Calculations on tetragonal RaBaHf<sub>2</sub>O<sub>6</sub> [P4/mmm] with r2SCAN yield a high-frequency dielectric constant ε<sub>∞</sub> (r2SCAN) of 4.37.